First-principles data

| Crystal | Symmetry | Functional | Longitudinal speed of sound in a polycrystal [km/s] | Transverse speed of sound in a polycrystal [km/s] | Elastic Debye temperature [K] |
|---|---|---|---|---|---|
| Nb6AlIr | Pm-3 | r²SCAN | 5.905 | 3.189 | 410.7 |
| ordered Si0.5Ge2.5N4 | I-4, #82 | PET-OMAD-S+D3(BJ) (machine-learned potential) | 7.858 | 4.304 | 645.9 |